First-principles data

Compound; Space group; Case; Theory; Remark; Result
MnPt4; I4/m; -; DFT (r2SCAN); not the ground state; min. optical phonon freq. at Γ (imag. as negative) 98.96 cm-1
Mg2CdZnO4; P-4m2, #115; -; PET-OMat-S (machine-learned potential); -; "single-crystal elastic constant C44 54.00 GPa; Poisson's ratio (Hill) 0.347; isotropic aggregate VP 5.967 km/s; vt (polycrystal) 2.886 km/s; elastic Debye temperature θD 407.1 K"
MgTaN2; R-3m, #166; -; PET-MAD-S 1.6 (machine-learned potential); -; incompressibility 223 GPa
W2Nb2Si3Ge; Pm; -; DFT (LDA); doubtful: it includes the strain energy of another functional's geometry; heat of formation -0.20 eV atom⁻¹
WIr2; Cmcm, #63; -; SevenNet-0 (machine-learned potential); -; heat of formation -0.41 eV atom⁻¹
AuGeAs2; C2/m; -; hybrid DFT (HSE06); without LO-TO splitting; maximum zone-center phonon frequency (no LO-TO splitting) 262 cm-1
Hf2Mn3Ir; R-3m, #166; -3% biaxial strain parallel to (11-20); hybrid DFT (HSE06); "not the ground state; doubtful"; "strain energy per atom 29.90 meV/atom; average in-plane stress (tensile positive) -9.972 GPa"
Ba2PtSe; P4/mmm, #123; -; DFT (r2SCAN); doubtful: two programs disagree under PBEsol; electron effective mass 0.33 mₑ
ordered In0.5Ga0.5S; I4/mcm, #140; -; hybrid DFT (HSE06); -; calculated band-gap energy 0.00 eV
SnSi2; P3m1, #156; -; r2SCAN0; -; calculated smallest valence-to-conduction band gap at the same k-point 1.526 eV
Mg6SSe5; C2/m, #12; -; PET-OMat-S+D3(BJ) (machine-learned potential); -; heat of formation -1.34 eV atom⁻¹
MgCdHg2Se4; P3m1, #156; -; DFT (r2SCAN); -; volume 28.6 A^3/atom